Computed values

[r²SCAN] La2Pd2GeAs (P-6m2): colour CIELAB (L*) = 67, colour CIELAB (a*) = 8, colour CIELAB (b*) = 1, colour CIELAB (C*) = 8
[r2SCAN+rVV10] La4BBr5 (C2/m): colour CIELAB (L*) = 49, colour CIELAB (a*) = -3, colour CIELAB (b*) = 3, colour CIELAB (C*) = 4
[r2SCAN+rVV10] BiTeSe4 (P2/m): colour CIELAB (L*) = 76, colour CIELAB (a*) = -3, colour CIELAB (b*) = 0.00, colour CIELAB (C*) = 3
[r²SCAN] Ba2MgGa3Al4 (P-4m2): colour CIELAB (L*) = 81, colour CIELAB (a*) = 1, colour CIELAB (b*) = -2, colour CIELAB (C*) = 2
[r²SCAN] intermetallic ScPd2Pt5 (I4/mmm): colour CIELAB (L*) = 86, colour CIELAB (a*) = -1, colour CIELAB (b*) = 4, colour CIELAB (C*) = 4
[r²SCAN] intermetallic AgAu (Pmmn): colour CIELAB (L*) = 91, colour CIELAB (a*) = 0.00, colour CIELAB (b*) = 26, colour CIELAB (C*) = 26
[r2SCAN+rVV10] La2CuSb4 (P-4m2): colour CIELAB (L*) = 69, colour CIELAB (a*) = 1, colour CIELAB (b*) = 1, colour CIELAB (C*) = 1
[r²SCAN] Y4Cu3Zn (Pmmm): colour CIELAB (L*) = 70, colour CIELAB (a*) = 1, colour CIELAB (b*) = 4, colour CIELAB (C*) = 5
[r²SCAN] intermetallic LaY4Ag5 (P4/mmm): colour CIELAB (L*) = 71, colour CIELAB (a*) = 10, colour CIELAB (b*) = 1, colour CIELAB (C*) = 10
[r2SCAN+rVV10] Sr4N2Br (R-3m): colour CIELAB (L*) = 51, colour CIELAB (a*) = -2, colour CIELAB (b*) = -8, colour CIELAB (C*) = 8
[r2SCAN+U] A-site-ordered perovskite TmCu3Mn4O12: colour CIELAB (L*) = 55, colour CIELAB (a*) = 4, colour CIELAB (b*) = -7, colour CIELAB (C*) = 8
[r²SCAN] strontium lanthanum palladium silicide (SrLaPd4Si4) (P4/mmm): colour CIELAB (L*) = 75, colour CIELAB (a*) = 8, colour CIELAB (b*) = 17, colour CIELAB (C*) = 19
[r²SCAN] intermetallic CuZn2Ga6 (R3): colour CIELAB (L*) = 94, colour CIELAB (a*) = 0.00, colour CIELAB (b*) = 0.00, colour CIELAB (C*) = 1
[r²SCAN] calcium palladium phosphide (Ca2Pd4P3) (I-4m2): colour CIELAB (L*) = 72, colour CIELAB (a*) = 3, colour CIELAB (b*) = 6, colour CIELAB (C*) = 7
[r2SCAN+rVV10] TeSe (I4/mmm): colour CIELAB (L*) = 96, colour CIELAB (a*) = 0.00, colour CIELAB (b*) = 0.00, colour CIELAB (C*) = 0.00
[r²SCAN] URh2B2C (I4/mmm): colour CIELAB (L*) = 79, colour CIELAB (a*) = 0.00, colour CIELAB (b*) = 3, colour CIELAB (C*) = 3